Computed values

| compound | space group | functional | result |
|---|---|---|---|
| Co5Ga8 | I41/a | DFT (r2SCAN) | energy relative to competing phases 116 meV/atom; density of states at the Fermi level 0.26 per eV per atom |
| Y3MgO | Pm-3m | DFT (r2SCAN) | E_form -1.31 eV per atom |